Computed values

1. GeSi2O6 (C2): HSE06 calculated band-gap energy 6.81 eV
2. Bi4AlB11S24 (P1): HSE06 calculated band-gap energy 2.88 eV
3. Li3BiS3 (P2_1/m): r2SCAN+rVV10 calculated band-gap energy 1.02 eV
4. Sr5Ca4C9S3 (P2_1): BEEF-vdW calculated band-gap energy 1.22 eV
5. Ca3Y2Ti3O12 (Ia-3d): HSE06 calculated band-gap energy 5.67 eV
6. SbAsSe3 (R3m): HSE06 calculated band-gap energy 0.76 eV
7. SrBiO3 (R3): HSE06 calculated band-gap energy 1.26 eV
8. RbCd4SnAs2 (R-3m): PBEsol calculated band-gap energy 0.00 eV
9. YRhTe (P63mc): HSE06 calculated band-gap energy 0.00 eV
10. CaMg5Sb2As2 (P-3m1): HSE06 calculated band-gap energy 1.35 eV
11. CaNH (R3m): r2SCAN+rVV10 calculated band-gap energy 2.23 eV
12. Cs2ZrSeCl4 (P4mm): PBE0 calculated band-gap energy 4.02 eV